DFT results

LiHFeAsO5 in P-1 / HSE06 (remark: not the ground state) / calculated widest gap near the Fermi level: 3.326 eV / calculated gap between filled and empty levels: 3.326 eV / largest spin moment on one atom: 4.299 μB
La3Zn2Sn2 in Immm, neutral Sn self-interstitial (Sn_{i}), 35-atom supercell / r2SCAN+SOC (remark: doubtful: a label or description may not fit the structure that was computed) / density of states within about 0.4 eV of the Fermi level: 0.675 states/eV per atom
bismuth niobate in P-1, Gd substitutional on Bi (GdBi) (6-fold site), 1 of 4 replaced / PBEsol / net spin moment of the cell: 7 μB / largest spin moment on one atom: 6.849 μB
Fe3Pt2Pd in P4/mmm / EAM (force field) / volume: 13.0 Å³/atom
In3Al4P2As5 in Cm / LDA (remark: doubtful: it includes the strain energy of another functional's geometry) / formation energy: -0.36 eV/atom
V4Mo (0001) surface in R-3m, film thickness 17.4 Å / vdW-DF2 / calculated band gap: 0.00 eV
PdSnSe2, (11-20) surface slab, ~8 Å thick, indexed on the ordered crystal's axes / r²SCAN / work function: 4.57 eV
NbRhPtZn in I-4m2, neutral interstitial H atom (H_{i}), 32-atom host supercell, chemical potentials taken from the elemental phases / r2SCAN+SOC (remark: doubtful: it includes the strain energy of another functional's geometry) / formation energy: 0.64 eV
CaPd3Au2 in P6/mmm, La substitutional on Ca (LaCa), 1 of 6 replaced / HSE06 / substitution energy: -1.36 eV
A15 Mo3Pt, Ir substitutional on Pt (IrPt), 25% Ir doping / PBEsol (remark: doubtful) / density of states within about 0.4 eV of the Fermi level: 1.024 states/eV per atom
Ac2O2BrCl in P4mm / MACE-MPA-0 (machine-learned potential) / energy of mixing from AcOBr and AcOCl in the P4/nmm structure: 3.996 meV/atom
Ti2WNi in Cmmm / LDA / density of states within about 0.4 eV of the Fermi level: 0.965 states/eV per atom